gas-phase reaction Ti(NMe2)3(OSiH3) → Ti(NMe2)3 + OSiH3 by PBE0-D3(BJ) => Ti-O distance to the leaving ligand in the reactant 1.843 Å, total Wiberg-Mayer bond order to the leaving ligand 0.78, relaxed force constant of the bond that breaks 318 N/m, Bader charge on the leaving ligand in the reactant -0.69 e, electronic dissociation energy to unrelaxed fragments 555 kJ/mol
gas-phase reaction Ti(OMe)3(OtBu) → Ti(OMe)3 + OtBu by PBE0-D3(BJ) => Ti-O distance to the leaving ligand in the reactant 1.790 Å, total Wiberg-Mayer bond order to the leaving ligand 0.98, relaxed force constant of the bond that breaks 355 N/m, Bader charge on the leaving ligand in the reactant -0.56 e, electronic dissociation energy to unrelaxed fragments 456 kJ/mol
gas-phase reaction Ti(OMe)4(OH2) → Ti(OMe)4 + H2O by PBE0-D3(BJ) => Ti-O distance to the leaving ligand in the reactant 2.386 Å, total Wiberg-Mayer bond order to the leaving ligand 0.17, relaxed force constant of the bond that breaks 28 N/m, Bader charge on the leaving ligand in the reactant 0.03 e, electronic dissociation energy to unrelaxed fragments 61 kJ/mol
the gas-phase reaction TiF4(OH2) → TiF4 + H2O by PBE0-D3(BJ) => Ti-O distance to the leaving ligand in the reactant 2.295 Å, total Wiberg-Mayer bond order to the leaving ligand 0.21, relaxed force constant of the bond that breaks 49 N/m, Bader charge on the leaving ligand in the reactant 0.06 e, electronic dissociation energy to unrelaxed fragments 77 kJ/mol
gas-phase reaction TiF2(OH)2 → TiF2(OH) + OH by PBE0-D3(BJ) => Ti-O distance to the leaving ligand in the reactant 1.781 Å, total Wiberg-Mayer bond order to the leaving ligand 1.04, relaxed force constant of the bond that breaks 387 N/m, Bader charge on the leaving ligand in the reactant -0.56 e, electronic dissociation energy to unrelaxed fragments 474 kJ/mol
gas-phase reaction Ti(MeCp)(OtBu)3 → Ti(MeCp)(OtBu)2 + OtBu by PBE0-D3(BJ) => Ti-O distance to the leaving ligand in the reactant 1.822 Å, total Wiberg-Mayer bond order to the leaving ligand 0.92, relaxed force constant of the bond that breaks 289 N/m, Bader charge on the leaving ligand in the reactant -0.59 e, electronic dissociation energy to unrelaxed fragments 414 kJ/mol
gas-phase reaction Ti(MeCp)(OEt)3 → Ti(MeCp)(OEt)2 + OEt by PBE0-D3(BJ) => Ti-O distance to the leaving ligand in the reactant 1.834 Å, total Wiberg-Mayer bond order to the leaving ligand 0.89, relaxed force constant of the bond that breaks 302 N/m, Bader charge on the leaving ligand in the reactant -0.59 e, electronic dissociation energy to unrelaxed fragments 412 kJ/mol
gas-phase reaction TiCl3(OMe) → TiCl3 + OMe by PBE0-D3(BJ) => Ti-O distance to the leaving ligand in the reactant 1.718 Å, total Wiberg-Mayer bond order to the leaving ligand 1.22, relaxed force constant of the bond that breaks 527 N/m, Bader charge on the leaving ligand in the reactant -0.45 e, electronic dissociation energy to unrelaxed fragments 419 kJ/mol